DFT results

Task: estimate the OFR2 result for orthorhombic Sc2Ru2Al (Immm) (biaxially strained by -0.8% in the (001) plane).
Answer: calculated energy band gap 0.00 eV

Q: What does r²SCAN give for Al5PBi2Sb2 (R3m) (-0.8% biaxial strain in the (0001) plane)?
A: The calculated energy band gap is 0.20 eV.

Task: estimate the HSE result for alpha-LiGaO2.
Answer: calculated energy band gap 5.95 eV
In experiments on LiGaO2 (orthorhombic, Pna21), the band gap is 5.6 eV.

Q: What does HSEsol give for ZnNb2B6 (P6/mmm)?
A: The calculated energy band gap is 0.00 eV.

Task: estimate the HSE result for rhombohedral CsN3 (R-3m).
Answer: calculated energy band gap 4.90 eV

Q: What does optB88-vdW give for orthorhombic Y2RuPdZn (Imm2) (fixed Y2RuNiZn cell)?
A: The calculated energy band gap is 0.00 eV.

Q: What does GW (G0W0@HSE06) give for tetragonal Ba2InO3Br (P4/nmm)?
A: The calculated energy band gap is 3.65 eV.

Q: What does HSE give for tetragonal BeMgZn2Te4 (P-42m)?
A: The calculated energy band gap is 2.58 eV.

Q: What does TM give for orthorhombic Mg3SSe2 (Immm)?
A: The calculated energy band gap is 2.26 eV.

Q: What does HSE give for rhombohedral MgHgO2 (R-3m)?
A: The calculated energy band gap is 3.25 eV.

Task: estimate the HSE result for trigonal LaScN2 (P3m1) (fixed YScN2 cell).
Answer: calculated energy band gap 0.30 eV

Task: estimate the HSE result for monoclinic W4Nb3Mo (Cm) (under biaxial strain of +1.5% in the (001) plane, other dimensions fixed).
Answer: calculated energy band gap 0.00 eV

Q: What does r2SCAN+D3(BJ) give for rhombohedral NaScBi2O6 (R3) (biaxially strained by -3% in the (0001) plane)?
A: The calculated energy band gap is 1.36 eV.

Task: estimate the HSE result for orthorhombic PbGe2 (Imm2).
Answer: calculated energy band gap 0.00 eV

Task: estimate the LDA result for Al4PAs2Sb (R3m).
Answer: calculated energy band gap 0.35 eV

Task: estimate the GW (G0W0@PBEsol) result for trigonal InAlSb2 (P3m1) (under biaxial strain of -2.25% in the (0001) plane, other dimensions fixed).
Answer: calculated energy band gap 1.05 eV